Computed values

We ran HSE06 with spin-orbit coupling where it matters, over all directions on 2H-WTe2 (P63/mmc) and found that its electron effective mass is 0.45 m0.
When K3I2Br (P-3m1) is calculated with r2SCAN, without spin-orbit coupling, over all directions, the electron effective mass is 0.38 m0.
We ran HSE06 with spin-orbit coupling where it matters, over all directions on AgZn₂InTe₄ (#82) (carriers: electrons) and found that its electron effective mass is 0.11 m0.
When In₆Se₇ (#11) is calculated with r2SCAN, without spin-orbit coupling, over all directions, the electron effective mass is 0.35 m0.